NbMoRuPt (Ama2, orthorhombic) was studied in r2SCAN+SOC, where its DOS within ~0.2 eV of E_F equals 0.889 states/eV per atom.
Within r2SCAN, In4SSe (C2/m) (-1% biaxial strain in the (001) plane) is found to have a DOS within ~0.2 eV of E_F of 0.279 states/eV per atom, an elastic strain energy of 0.649 meV atom⁻¹ and an average in-plane stress (σ_xx + σ_yy)/2 (tensile > 0) of -0.374 GPa.
TiAg (Pmma, orthorhombic) was studied in PBEsol, where its DOS within ~0.2 eV of E_F equals 1.161 states/eV per atom, its average electron speed at the Fermi level equals 3.016 10⁵ m/s, its spin polarization around the Fermi energy equals -5.66 % and its maximum atom-resolved spin moment equals 0.260 μ_B.
TaNbC₂ (Pmmn, orthorhombic) was studied in r2SCAN, where its DOS within ~0.2 eV of E_F equals 0.316 states/eV per atom, its arithmetic mean of the Voigt and Reuss shear moduli equals 236.8 GPa, its polycrystalline Young's modulus (Hill) equals 571.3 GPa, its Poisson's ratio (Hill) equals 0.206, its polycrystalline P-wave velocity equals 7.613 km s⁻¹ and its transverse acoustic velocity v_T in polycrystalline form equals 4.632 km s⁻¹.
CoAgSn₂ (P3̄m1, trigonal) was studied in TM (remark: doubtful: the cell isn't fully relaxed), where its DOS within ~0.2 eV of E_F equals 0.619 states/eV per atom and its average electron speed at the Fermi level equals 5.570 10⁵ m/s.
Within HSEsol, Nb₂TiMo₄ (R3m, rhombohedral) is found to have a DOS within ~0.2 eV of E_F of 0.689 states/eV per atom.
Ti2Mo (C2/m) was studied in LDA, where its DOS within ~0.2 eV of E_F equals 1.371 states/eV per atom, its average electron speed at the Fermi level equals 2.821 10⁵ m/s, its direction-averaged Drude plasma frequency equals 4.995 eV and its bulk resistivity × MFP, directional mean equals 7.238 10⁻¹⁶ Ω m².
AgB (R3̄m, rhombohedral) was studied in BEEF-vdW, where its DOS within ~0.2 eV of E_F equals 0.265 states/eV per atom.